{"formula": "CaPb4Te5", "sg": "C2/m", "case": "wavelength: 850, thickness: 600, diameter: 5, bias: 1.2, gap: HSE06, bands: hse06", "xc": "AMSET (on HSE06's bands)", "electron mobility in the photodiode [cm² V⁻¹ s⁻¹]": 223.3, "hole mobility in the photodiode [cm² V⁻¹ s⁻¹]": 263.7}
{"formula": "TlAl3As4", "sg": "I-42m", "case": "wavelength: 630, thickness: 600, diameter: 10, bias: 0.5, gap: HSE06, bands: semilocal", "xc": "AMSET (on r2SCAN's bands)", "electron mobility in the photodiode [cm² V⁻¹ s⁻¹]": 327.0, "hole mobility in the photodiode [cm² V⁻¹ s⁻¹]": 123.6}
{"formula": "Ba3CaMg5Bi6", "sg": "P31m", "case": "wavelength: 980, thickness: 1000, diameter: 20, bias: 1, gap: G0W0, bands: hse06", "xc": "AMSET (on HSE06's bands)", "electron mobility in the photodiode [cm² V⁻¹ s⁻¹]": 1335.8, "hole mobility in the photodiode [cm² V⁻¹ s⁻¹]": 81.4}
{"formula": "PbGa2O5", "sg": "C2/c", "case": "wavelength: 355, thickness: 2000, diameter: 80, bias: 5, gap: HSE06, bands: semilocal", "xc": "AMSET (on r2SCAN's bands)", "electron mobility in the photodiode [cm² V⁻¹ s⁻¹]": 292.4, "hole mobility in the photodiode [cm² V⁻¹ s⁻¹]": 2.9}
{"formula": "CdZnGe2As4", "sg": "I-4", "case": "wavelength: 850, thickness: 800, diameter: 10, bias: 2.8, gap: HSE06, bands: hse06", "xc": "AMSET (on HSE06's bands)", "electron mobility in the photodiode [cm² V⁻¹ s⁻¹]": 8922.6, "hole mobility in the photodiode [cm² V⁻¹ s⁻¹]": 472.2}
{"formula": "cristobalite-like germanium(IV) selenide", "sg": "I-42d", "xc": "AMSET (on r2SCAN's bands)", "electron mobility in the photodiode [cm² V⁻¹ s⁻¹]": 31.0, "hole mobility in the photodiode [cm² V⁻¹ s⁻¹]": 30.7}
{"formula": "In2Si2O7", "sg": "C2/m", "case": "wavelength: 248, thickness: 2000, diameter: 80, bias: 5, gap: HSE06, bands: semilocal", "xc": "AMSET (on r2SCAN's bands)", "electron mobility in the photodiode [cm² V⁻¹ s⁻¹]": 67.0, "hole mobility in the photodiode [cm² V⁻¹ s⁻¹]": 1.3}
{"formula": "MgSnSbAs", "sg": "I212121", "case": "wavelength: 850, thickness: 1000, diameter: 20, bias: 1, gap: HSE06, bands: hse06, electron mobility: 4241, hole mobility: 324", "xc": "a device simulation on DFT inputs", "remark": "with an input set by hand", "electron mobility in the photodiode [cm² V⁻¹ s⁻¹]": 4241.0, "hole mobility in the photodiode [cm² V⁻¹ s⁻¹]": 324.0}